{"compound": "Ti2Pt3Ag", "space_group": "C2/m", "method": "r²SCAN", "magnetization M [μB per atom]": 0.00}
{"compound": "Ti4Ru3Cu3", "space_group": "Pmma", "method": "r²SCAN", "magnetization M [μB per atom]": 0.00}
{"compound": "Ba2SnMo2N4", "space_group": "P-1", "method": "r²SCAN", "remark": "the magnetic order is undecided", "magnetization M [μB per atom]": 0.06}
{"compound": "Sc4Mg3Ag3", "space_group": "P2_1/m", "method": "r²SCAN", "magnetization M [μB per atom]": 0.00}
{"compound": "AuGa3O6", "space_group": "P4/mbm", "method": "r²SCAN", "magnetization M [μB per atom]": 0.00}
{"compound": "Sr7Ga4HfTa4O24", "space_group": "R3", "method": "r²SCAN", "magnetization M [μB per atom]": 0.00}
{"compound": "Ti2Nb3C", "space_group": "C2/m", "method": "r²SCAN", "magnetization M [μB per atom]": 0.00}
{"compound": "MnV2N3", "space_group": "Amm2", "method": "GGA-PBEsol", "magnetization M [μB per atom]": 0.00}
{"compound": "Fe3Ni", "space_group": "P4/mmm", "method": "r²SCAN", "magnetization M [μB per atom]": 2.32}
{"compound": "RbSc3In3(NO2)F20", "space_group": "P-1", "method": "r²SCAN", "magnetization M [μB per atom]": 0.00}
{"compound": "BaNiInO4", "space_group": "P31c", "method": "r²SCAN+U", "remark": "the magnetic order is undecided", "magnetization M [μB per atom]": 0.14}
{"compound": "Y5Mo2O12", "space_group": "C2/m", "method": "r²SCAN+rVV10", "remark": "the magnetic order is undecided", "magnetization M [μB per atom]": 0.05}